DFT results

With r2SCAN, we obtain for Mo6NiZn3N2 in P1 a magnetic moment per atom of 0.00 μ_B/atom.

Calculations on 1T-titanium ditelluride with r²SCAN+D4 yield a mass density of 6.06 g/cm3, an E_compound − E_competing phases of -35 meV/atom and a DOS at EF of 0.41 per eV per atom. Measurements on TiTe2 (P-3m1) find a density of 6.24 g/cm³.

Calculations on Ca3SiO in Pm-3m with PBEsol yield a magnetic moment per atom of 0.00 μ_B/atom.

Calculations on the (211) surface of Ti2RuIr in P4/mmm with r2SCAN yield a surface energy σ of 2.34 J/m².

Calculations on InPaO3 in R3m (ISPIN = 1) with r2SCAN yield an atomic volume of 16.6 Å^3/atom.

Calculations on SrTi2Al20 in Fd-3m with r2SCAN yield a calculated bandgap of 0.00 eV.

With a learned potential (on structures that it relaxed and DFT didn't), we obtain for Zr5ZnSb2 in I4/mcm (ion: Zr, by: vacancy, directions: 1) a Zr vacancy migration barrier along the lowest-energy path (machine-learning potential) of 0.93 eV.

With r2SCAN, we obtain for NH4Mg3AlSi3O10(OH)2 in P21 an atomic volume of 9.8 Å^3/atom.